| formula | space group | system | method | lowest zone-center optical phonon frequency (negative if imaginary) [cm-1] |
|---|---|---|---|---|
| Ca4TeSeF4 | Cmmm | +3% equibiaxial strain in (001) | PET-OMAD-S (machine-learned potential) | -106.0 |
| SnHgCuAgS4 | I-4 | +1% equibiaxial strain in (100) | DFT (r2SCAN) | 32.22 |